Computed values

yavapaiite-type BaGe(PO4)2 by r2SCAN → clamped-ion permittivity ε∞ computed with the r2SCAN functional 2.82